With r2SCAN, we obtain for NiNbO$_4$(100) surface (C2/m, no. 12) (11.4 Å film) a density of states within about 0.2 eV of the Fermi level of 0.180 states/eV per atom, a spin polarisation near the Fermi level of 72.40 % and a largest spin moment on one atom of 1.367 μB.